[r²SCAN] Si diffusion along the Σ13 (431)[-111] STGB in bcc W (remark: this method missed its lab check): energy of substitutional Si relative to the lowest-energy Si configuration there = 0.00 eV, energy of the Si–vacancy pair on the W lattice sites above the Si ground-state configuration there = 1.69 eV, energy penalty for Si as an interstitial or interstitialcy relative to its most stable state there = 0.64 eV